First-principles data

[HSE06//r2SCAN+rVV10] hydroxylated (010) face of beta-Ga2O3, bearing 5.8 terminal and 5.8 bridging OH per square nanometer, onto which 4.4 HCl per square nanometer have been adsorbed, removal of one surface atom as H2O(g), 1.37 nm² cell (remark: not checked against measurements; an upper bound): lowest-energy removal cost among the sites examined, any ligands taken off the surface = 0.42 eV
[LC-ωPBE] threefold-coordinated Ga with a dangling bond, bonded to two As and one O, near the interface of Al2O3 on the Ga-terminated GaAs(001) surface, 0.5 Å into the GaAs from interface 2, the lower cation-terminated (001) face of GaAs against Al2O3, total charge 0, reaction: Ga• + H2O → Ga-OH + H (remark: one path at one site in one model; the released atom ends up bonded, not free; the products have a lower arrangement; not checked against measurements): E_TS − E_FS = 0.88 eV
[transition-state theory on optB88-vdW//r2SCAN+rVV10] a-HfO2 (6.7 OH/nm²), bis(cyclopentadienyl)dimethylhafnium adsorbed on a full inhibitor layer of trimethoxy(propyl)silane (bound by Si(nPr)(OMe)3 + H* → SiC5H13O2* + CH4O; 2.5 per nm²), 1.19 nm² cell, gas at 10 Pa (remark: not checked against measurements; one patch of a glass that a learned potential made; with estimated vibrations): log₁₀ of the equilibrium fractional surface coverage of the undissociated molecule at 250 °C, reactions excluded = -6.2
[HSE06 hybrid DFT] HfO2/SiO2 dielectric stack on the (001) surface of Si0.75Ge0.25 constrained in plane to the Si lattice constant, O atom (bonded to 1 Si at 1.66 Å and 1 P at 1.66 Å with an angle of 152°; bonded to the added P; 0.1 Å into the Si0.75Ge0.25 from the Si0.75Ge0.25/SiO2 interface at the channel's upper face) at a Si dangling bond (backed by one Ge, one O and one Si) with P in place of the Si (charge 0; 0.5 Å into the Si0.75Ge0.25 from the Si0.75Ge0.25/SiO2 interface at the channel's upper face) in a stack (remark: one small model of the interface; the alloy is an ordered stand-in): ground-state O partial charge from intrinsic atomic orbitals = -0.85 e
[r2SCAN meta-GGA] GaN (P63mc, No. 186), wurtzite structure, in shear on (0001) along [2-1-10], other stresses relaxed: small-strain shear modulus = 97 GPa
[r2SCAN ΔSCF] amorphous oxide of In and Zn in the atomic ratio 1:3, Zn atom (neighbours O at 1.97, 1.99 and 2.03 Å; H at 1.59 Å; nearest metal Zn at 2.75 Å; 1.59 Å from the defect) at an O vacancy holding one H (charge -1; as H on metal; the missing O was bonded to 1 In and 3 Zn; nearest metals Zn at 1.5 Å, Zn at 1.7 Å, Zn at 1.8 Å, Zn at 2.6 Å and Zn at 2.9 Å) (remark: not checked against measurements; a learned potential made the glass; metals trap two of the electrons, and in HSE06 such forms are almost never as stable as charge +1; without the cell's charged background, about 0.2 eV higher per unit of positive charge): Zn 2p BE shift vs. mean Zn BE of the defect-free film = -0.11 eV
[RPBE] AlN (P63mc), ordered alloy with Sc on 1 of 2 Al sites, wurtzite structure, neutral AlScN2 cell of symmetry P3m1, Sc fills whole (0001) planes, in shear on (10-10) along [-12-10], other stresses relaxed (remark: not checked against measurements; earlier instabilities weren't tested): τ_ideal (true shear stress, first peak) = 8.21 GPa, engineering shear strain γ_m corresponding to the stress maximum = 17.5 %, solute-induced relative change in the ideal shear strength (ISS) of the host = -54.3 %
[DFT (PBEsol)] antipolar orthorhombic (Pbca) ZrO2 with La on 12.5% of the cation sites and compensating vacancies on 3.12% of the O sites, with the dopants clustered on neighbouring sites, stress-free, Zr28La4O62 cell (remark: not checked against measurements): min(a_pc, b_pc, c_pc) = 5.095 Å, middle pseudocubic lattice parameter = 5.174 Å, longest cell edge in the pseudocubic setting = 5.284 Å
[rev-vdW-DF2] H2O adsorbed at the bare (110) facet of NiAl, coverage 1.08 per nm², intact: shortest adsorbate–surface O–Al distance = 2.07 Å
[transition-state theory on optB88-vdW//r2SCAN+rVV10 (no better than guessing on published processes)] bare Cu(111) versus amorphous Si2N2O with 1.7 NH2, 3.4 OH and 3.4 NH per nm², initial uptake of HfCl4 after the inhibitor (dimethylamino)trimethylsilane (100 Pa; a full layer wherever it stays), precursor at 10 Pa (remark: r2SCAN+rVV10 missed its lab check on sticking probabilities; first steps on ideal surfaces, not a film's selectivity; one patch of a glass that a learned potential made; the limits are for a further step that takes 1 s or no time; the slab has a lower form; this approach missed its lab check on selectivity; uptake on Si2N2O may be too low): minimum log10 ratio of the uptake rate on Cu(111) to that on Si2N2O at 150 °C = 14.6, minimum log10 ratio of the uptake rate on Cu(111) to that on Si2N2O at 250 °C = 9.8, minimum log10 ratio of the uptake rate on Cu(111) to that on Si2N2O at 350 °C = 6.5, maximum log10 ratio of uptake rates, Cu(111) over Si2N2O, at 150 °C (upper bound) = 22.7, maximum log10 ratio of uptake rates, Cu(111) over Si2N2O, at 250 °C (upper bound) = 19.4, maximum log10 ratio of uptake rates, Cu(111) over Si2N2O, at 350 °C (upper bound) = 17.1
[LAK on r2SCAN geometries] amorphous indium gallium zinc oxide with an atomic ratio of In:Ga:Zn = 1:3:6, Ga atom (neighbours O at 1.86, 1.87 and 1.93 Å; nearest metal Zn at 3.03 Å; 1.75 Å from the defect) with the most spin in its sphere at an O vacancy (charge +1; the missing O was bonded to 2 Ga and 1 Zn; nearest metals Ga at 1.7 Å, Zn at 2.6 Å, Zn at 3.1 Å, Ga at 3.2 Å and Zn at 3.5 Å) (remark: a learned potential made the glass; this form is never the stable one in HSE06): l = 0 component of the spin population in the atom's PAW augmentation sphere = 0.171 electrons, p-projected spin density integrated over the atomic PAW sphere = 0.121 electrons, n_d↑ − n_d↓ in the atom's PAW sphere = -0.003 electrons
[ωB97M-V//ωB97X-D3(BJ)] gas-phase reaction GeF3(OH)⁻ → GeF3 + OH⁻ (remark: not checked against measurements): 0 K dissociation energy = 3.76 eV
[PBE0-D3(BJ)//ωB97X-D3(BJ)] the gas-phase dissociative electron attachment e⁻ + ZnEt(OH) → ZnEt + OH⁻ (remark: not checked against measurements): thermodynamic energy threshold E_thr at 0 K = 2.57 eV
[PBEsol on r2SCAN+rVV10 geometries] wurtzite-type Al0.75Sc0.25N(0001) capacitor with N-terminated TaN(111) electrodes at zero bias, 8 cation planes thick, ordered alloy with zigzag chains of the rarer cation, rock-salt TaN strained to fit the film, abrupt single-domain model (remark: not checked against measurements; an electrode reconstructed): out-of-plane electric field E_film (negative if opposed to the polarization P) = 2.2 MV/cm
[binary-encounter-Bethe (BEB) theory on Hartree-Fock orbitals with an ωB97M-V threshold] gaseous B(OiPr)2, name: diisopropoxoboron (remark: not checked against measurements): k_iz (Maxwellian, T_e = 2 eV) = 4.6e-16 m³/s, k_iz (Maxwellian, T_e = 3 eV) = 3.2e-15 m³/s, k_iz (Maxwellian, T_e = 5 eV) = 2.1e-14 m³/s, k_iz (Maxwellian, T_e = 10 eV) = 1.2e-13 m³/s
[LAK on r2SCAN geometries] amorphous InGaZnO4, O atom (bonded to 1 In and 2 Ga; 2.97 Å from the defect) at an O vacancy (charge +2; the missing O was bonded to 1 In, 1 Ga and 1 Zn; nearest metals Ga at 2.1 Å, Zn at 2.1 Å, In at 2.5 Å, Ga at 3.0 Å and Zn at 3.4 Å) (remark: such values missed their lab check; a learned potential made the glass): C_Q(¹⁷O) = 5.08 MHz